First-principles data

At the r²SCAN level, gallium-doped Si3Ge (P-4m2) containing 1.9×10²⁰ cm⁻³ of substitutional Ga_Si (0.521% of that sublattice) (ordered (non-random) alloy, ordered array of neutral dopants, site adjacent to 2 Si and 2 Ge atoms, undoped-host r2SCAN cell, site point group C2v, SOC off) (remark: the same calculation in HSE06 missed its lab check; another form is close in energy, and other methods may prefer it) shows an optical effective mass (undoped host with as many holes in rigid bands) of 0.315 m_e and a unscreened plasma energy (undoped host with as many holes in rigid bands) of 0.908 eV.

At the r2SCAN with semicore states level, an O atom (bonded to 4 In at 2.11 to 2.44 Å) in amorphous indium-zinc oxide (5:1 In:Zn) (defect-free quenched configuration #4) (remark: such values missed their lab check; a learned potential made the glass) shows a quadrupole coupling C_Q of ¹⁷O of 2.09 MHz.

At the binary-encounter-Bethe (BEB) theory on G0W0 levels//ωB97X-D3(BJ) level, gaseous YH(NMe2)2 (name: bis(dimethylamido)hydridoyttrium) (remark: not checked against measurements) shows a peak total electron-impact ionization cross section of 23.5 Å² and an electron energy at the peak of the ionization cross section of 70 eV.

According to LAK on r2SCAN geometries, a Ga atom (bonded to 4 O; 3.31 Å from the defect) at an O vacancy holding one H (charge -1; as H on metal; the missing O was bonded to 2 In and 2 Zn; nearest metals Zn at 1.7 Å, Zn at 1.9 Å, In at 2.4 Å, Zn at 2.5 Å and Ga at 3.2 Å) in a-InGaZnO (In:Ga:Zn = 3:1:1) (remark: such values missed their lab check; a learned potential made the glass; it may ionize in a larger cell; metals trap two of the electrons, and in HSE06 such forms are almost never as stable as charge +1; includes a lasting rearrangement of the glass) has a quadrupole coupling C_Q of ⁷¹Ga of 16.4 MHz.

According to LAK on r2SCAN geometries, a Zn atom (bonded to 4 O; 2.61 Å from the defect) at an O vacancy holding two H (charge +2; as one H on metal and a hydroxyl; the missing O was bonded to 2 In and 2 Zn; nearest metals Zn at 1.8 Å, In at 2.4 Å, In at 2.4 Å, Zn at 2.8 Å and Zn at 3.6 Å) in amorphous indium-zinc oxide (1:5 In:Zn) (remark: such values missed their lab check; a learned potential made the glass) has a quadrupole coupling C_Q of ⁶⁷Zn of -22.6 MHz.

According to HSE06, interstitial carbon close to the interface of SiO2 with the (11-20) face of 4H-SiC (0.7 Å into 4H-SiC from interface 2, bonded to 1 C + 3 Si at charge +2 and to 1 C + 3 Si at charge -2) (remark: one site in one model; includes a wider rearrangement of the stack; the defect moves or rebonds away from this site; not converged with the cell's size; this method missed its lab check; includes rebonding) has a mass-weighted displacement ΔQ between the charge states (0/-2) of 12.9 amu^½ Å.

At the HSE06 level, a Si•(O₂Si) dangling bond near the Si(111)/SiO2 boundary (1.4 Å into the amorphous SiO2 from interface 1, total charge 0, reaction: Si-H + HF → Si-F + H2) (remark: one path at one site in one model; an end point may not be fully relaxed; the products have a lower arrangement; not checked against measurements) shows an energy of the final state relative to the neutral passivated site alone and HF in the gas of -0.81 eV.

At the r²SCAN level, Sn diffusion along the coincidence interface of Ru(0001) with Ti-terminated TiN(111) (commensurate 16:13 interface supercell, rotated 13.9°, TiN strained 0.3%/0.3%) (remark: this method missed its lab check; an idealized interface) shows an activation energy including any defect formation (along [2-1-10]) of 3.78 eV, an activation energy including any defect formation (along [01-10]) of 3.78 eV, an activation energy in the easiest direction minus the bulk's of -1.00 eV and an activation energy in the easiest direction minus the bulk's, plus the segregation energy of -1.77 eV.

At the r²SCAN level, a phosphorus atom occupying a nitrogen lattice site neighboring an interstitial beryllium atom in gallium(III) nitride (charge +2, Cs symmetry, local vibrational mode: the 6th highest of 6, in a phonon gap) shows an angle of the motion from the c axis (for the defect's Be) of 46 degrees.

According to r2SCAN+rVV10, the band of the wag of NH2 bonded to N and Ru (mixed with the N-N stretch of NH2 bonded to N and Ru; skeletal bend at Ru bonded to two N and two O; one mode per cell) at the reacting site after the step O-Ru(EtCp)* + N2H4 → O-Ru(NHNH2)* + EtCpH (earlier: Ru(EtCp)(dmpd) binds at O-H and loses dmpd as Hdmpd; dmpd = 2,4-dimethylpentadienyl) on α-cristobalite SiO2(101) with 4.9 single silanols per nm² (1.6 nm² cell) (remark: not checked against measurements; the product may have lower forms) has an infrared intensity (per cell, field normal to the surface) of 14 km/mol.

According to RPBE at r2SCAN's lattice, a sulfur atom occupying an oxygen lattice site neighboring a tin atom occupying a hafnium lattice site in monoclinic hafnium dioxide (charge +4, at a 3-fold site of O, C1 symmetry, local vibrational mode: the highest of 2, mainly a stretch of O-S) (remark: its lab check passed, but had no case like this) has a harmonic wavenumber of 956 cm-1.

According to LAK ΔSCF on r2SCAN geometries, a metal with a share of the trapped electrons at interstitial H (charge -1; with two electrons trapped on metals) in a-InGaZnO (In:Ga:Zn = 2:3:1) (remark: not checked against measurements; a learned potential made the glass; some sites may ionize in a larger cell; some sites include a lasting rearrangement of the glass; most sites are probably less stable than at charge +1) has a scatter (1σ) of the core-level Zn 2p binding-energy shift (over 4 sites where that is Zn) of 0.42 eV.